Computed values

Compound; Space group; System; Theory; Result
double perovskite Sr2MgWO6; I4/m, #87; hole transport; r2SCAN with spin–orbit coupling; "S at carrier concentration 1e+18 cm⁻³ and T = 300 K 743 μV K⁻¹; S at carrier concentration 1e+19 cm⁻³ and T = 300 K 545 μV K⁻¹; S at carrier concentration 1e+20 cm⁻³ and T = 300 K 347 μV K⁻¹; S at carrier concentration 1e+21 cm⁻³ and T = 300 K 156 μV K⁻¹"
L12-ordered Cu3Ag; -; absolute temperature 600 K; r2SCAN; "third-order force as a percentage of the second-order force for classical thermal displacements 28; 100 × τ_4ph⁻¹/τ_total⁻¹ for heat-carrying modes 21; coherence contribution to lattice thermal conductivity in percent 14"